Calculations on an uncharged 180° domain wall in an SnS-type monolayer of SiSe (starting geometry with the wall between two rows, 2 walls in 10 unit cells) with DFT-LDA (remark: not checked against measurements; the walls overlap; the wall may be at a saddle, and functionals differ widely) yield a peak polar displacement between the walls as a share of the uniform layer's of 0.88.